Simulation summary

Task: estimate the r2SCAN+rVV10 result for WF6 on the (101) surface of α-cristobalite SiO2 carrying 4.9 Si–CH3 groups per nm² (undissociated, 0.61 molecules/nm²) (remark: at best metastable, as a reacted form is lower in r2SCAN+rVV10).
Answer: net Bader charge of the adsorbate -0.03 e and shift in the local vacuum level above the surface upon adsorption 0.05 eV

Q: What does r2SCAN-D4//ωB97X-D3(BJ) give for the removal of one fluorine atom from an isolated CFBr2 molecule to leave CBr2 (remark: not checked against measurements)?
A: The bond dissociation energy at 0 K is 4.41 eV.

Q: What does CCSD(T)//ωB97X-D3(BJ) give for the removal of one sulfur atom from an isolated COS molecule to leave CO (remark: not checked against measurements)?
A: The bond dissociation energy at 0 K is 3.06 eV.

Q: What does r2SCAN+rVV10 give for one Ta atom on free-standing monolayer 1H-WS2 with two S vacancies, one in each face and as close as they can be (remark: not checked against measurements)?
A: The through-sheet diffusion barrier from where the atom lands is 4.15 eV.

Q: What does rev-vdW-DF2 give for the reaction CH3C* → CH3* + C* on Si-terminated Mo5Si3(110) (remark: not checked against measurements)?
A: The reaction energy with each species adsorbed separately is 0.86 eV.

Q: What does rev-vdW-DF2 give for Pt(MeCp)Me3 adsorbed on bare θ-TaN(0001), ending in Ta (coverage 1.12 per nm², intact) (remark: the same calculation in r2SCAN+rVV10 missed its lab check; partly dissociated, with a bond stretched by over 18%; the surface is metastable, as it has a lower form; at best metastable, as a reacted form is lower in r2SCAN+rVV10)?
A: The adsorption energy, negative when adsorption is favourable is -2.66 eV.

Task: estimate the RPBE//rev-vdW-DF2 result for the reaction Al(C2H5)F2* → Al(C2H5)F* + F* on Al/Ni-terminated NiAl(110) (remark: this method puts whole depositions too far uphill).
Answer: reaction energy with each species adsorbed separately 0.62 eV

Q: What does DFT-LDA give for wurtzite Al0.67Sc0.33N with La on 16.7% of the cation sites ((0001) film at -1% biaxial strain, one quasi-random Al24Sc16La8N48 cell, uniform polarization reversal through the layered hexagonal structure) (remark: not checked against measurements)?
A: The polarisation switching barrier is 257.7 meV per formula unit, the energy offset of the reversed-polarization state from the starting state, without dopant migration is 1.3 meV per formula unit and the Ps along c (ΔP/2) is 100.9 μC/cm2.

Task: estimate the DFT (PBEsol) result for Fe-doped polar orthorhombic ZrO2 (Pca2₁) with Fe on 6.25% of cation sites and charge-compensating vacancies on 1.56% of O sites (cell and ions relaxed to zero stress, single Zr30Fe2O63 SQS cell) (remark: not checked against measurements).
Answer: a-axis lattice constant 5.245 angstrom, b-axis lattice constant 5.038 angstrom and lattice constant c 5.070 angstrom

Q: What does CCSD(T)//ωB97X-D3(BJ) give for the gas-phase dissociative electron attachment e⁻ + TaF(OH) → TaF⁻ + OH (remark: not checked against measurements; a ground state's spin is unsure)?
A: The thermochemical threshold Eth(0 K) is 4.82 eV.

Task: estimate the DD-PBE0 on r2SCAN geometries result for interstitial Ga in amorphous Si3N4 (charge state +1, EF at midgap, averaged over the lowest-energy site of each cell) (remark: not checked against measurements; a learned potential made the glass; the guest binds to a flaw of the glass in some cells; the glass settled further in some cells).
Answer: solution energy (atomic Ga reference) -1.72 eV

Task: estimate the optB88-vdW//rev-vdW-DF2 result for the reaction 4/3 RuOF4(g) + 4/3 SiH4(g) → Ru(s) + 1/3 RuO4(g) + 4/3 SiF4(g) + 8/3 H2(g) (remark: this method missed its lab check, putting depositions too far uphill).
Answer: reaction energy without zero-point or thermal corrections -10.93 eV, thermodynamic driving force as ΔG of reaction at 200 °C, each gas at 1 bar -11.69 eV, thermodynamic driving force as ΔG of reaction at 300 °C, each gas at 1 bar -11.84 eV and thermodynamic driving force as ΔG of reaction at 400 °C, each gas at 1 bar -11.99 eV